Calculated properties

## MoBO3 (space group P63/m, No. 176)
r2SCAN+U results
remark: without scattering by spins
lattice thermal conductivity along the a axis at 300 K from the Boltzmann transport equation with r2SCAN+U: 22.85 W m⁻¹ K⁻¹
lattice thermal conductivity along the b axis at 300 K (BTE, r2SCAN+U): 22.85 W m⁻¹ K⁻¹
κ$_{ph}$ ∥ c (300 K, BTE, r2SCAN with Hubbard U): 37.54 W m⁻¹ K⁻¹
maximum directional κ$_L$ at 300 K from the r2SCAN+U phonon Boltzmann transport equation: 37.54 W m⁻¹ K⁻¹
κ$_l$,avg (300 K, isotopically pure, BTE, r²SCAN+U): 29.64 W m⁻¹ K⁻¹

## Fe$_4$O$_3$F$_5$ (space group Cmcm)
r2SCAN+U results
remark: without scattering by spins
lattice thermal conductivity along the a axis at 300 K from the Boltzmann transport equation with r2SCAN+U: 5.86 W m⁻¹ K⁻¹
lattice thermal conductivity along the b axis at 300 K (BTE, r2SCAN+U): 8.26 W m⁻¹ K⁻¹
κ$_{ph}$ ∥ c (300 K, BTE, r2SCAN with Hubbard U): 6.52 W m⁻¹ K⁻¹
maximum directional κ$_L$ at 300 K from the r2SCAN+U phonon Boltzmann transport equation: 8.26 W m⁻¹ K⁻¹
κ$_l$,avg (300 K, isotopically pure, BTE, r²SCAN+U): 6.89 W m⁻¹ K⁻¹

## BaMoO$_4$ (space group P2$_1$/c)
r2SCAN+U results
lattice thermal conductivity along the a axis at 300 K from the Boltzmann transport equation with r2SCAN+U: 0.79 W m⁻¹ K⁻¹
lattice thermal conductivity along the b axis at 300 K (BTE, r2SCAN+U): 1.32 W m⁻¹ K⁻¹
κ$_{ph}$ ∥ c (300 K, BTE, r2SCAN with Hubbard U): 0.91 W m⁻¹ K⁻¹
maximum directional κ$_L$ at 300 K from the r2SCAN+U phonon Boltzmann transport equation: 1.32 W m⁻¹ K⁻¹
phonon mean free path at 50% cumulative lattice thermal conductivity at 300 K (BTE, r2SCAN+U): 9.2 nm
κ$_l$,avg (300 K, isotopically pure, BTE, r²SCAN+U): 1.01 W m⁻¹ K⁻¹

## Ni$_2$Ge$_3$O$_8$ (space group C2/m)
r2SCAN+U results
remark: without scattering by spins
lattice thermal conductivity along the a axis at 300 K from the Boltzmann transport equation with r2SCAN+U: 13.70 W m⁻¹ K⁻¹
lattice thermal conductivity along the b axis at 300 K (BTE, r2SCAN+U): 19.00 W m⁻¹ K⁻¹
κ$_{ph}$ ∥ c (300 K, BTE, r2SCAN with Hubbard U): 22.64 W m⁻¹ K⁻¹
maximum directional κ$_L$ at 300 K from the r2SCAN+U phonon Boltzmann transport equation: 23.02 W m⁻¹ K⁻¹
κ$_l$,avg (300 K, isotopically pure, BTE, r²SCAN+U): 18.95 W m⁻¹ K⁻¹